First-principles data

crystal	system	theory	remark	result
free-standing (001)-cut slab of Pbca TiO2 (brookite) containing 6 layers of metal atoms	indexing cell 9.2 Å × 5.4 Å × 5.1 Å, H2O uptake of 7 per 50 Å² per side	r2SCAN+rVV10	not checked against measurements; some molecules are loosely bound and turn easily; sensitive to the arrangement of H	magnitude of the difference between its faces' vacuum levels 0.01 eV; change in ionisation energy from the bare film (from the bulk band edge, mean of both faces) -0.62 eV
AlMe3 adsorbed on amorphous Ta2O5 with 4.7 OH per nm²	intact molecule, surface coverage 0.79 nm^-2	r2SCAN+rVV10	not checked against measurements; one small patch, and a learned potential made the glass; counts from the monomer, though the vapour can be largely dimers; the surface is metastable, as it has a lower form	adsorption energy (negative if bound) -1.79 eV